DFT results

At the PBE level, ordered Ga0.5Al0.5N (P3m1) (at 0.5 GPa) shows a theoretical min. direct gap of 2.708 eV.